Calculated properties

O interstitial near the amorphous Hf$_{0.5}$Zr$_{0.5}$O$_2$/amorphous SiO$_2$ interface, 5.8 Å from interface 2 in a-Hf$_{0.5}$Zr$_{0.5}$O$_2$, bonded to 2 O for q = +2 and to 1 Hf + 2 Zr for q = -2; HSE06 (remark: one site in one model; its depth differs with its charge); total spin magnetic moment (q = -1) 1 Bohr magnetons; shortest bond length of the O atom, to Zr, charge state -1 2.105 Å; net atomic charge on the O atom from IAO population analysis, charge state -1 -0.62 e; maximum Hirshfeld spin moment on a single atom (O), charge state -1 0.50 Bohr magnetons